First-principles data

At the HSE06 level, dicesium oxalate (Cs2C2O4) [P21/c] shows a calculated min. direct gap of 5.93 eV.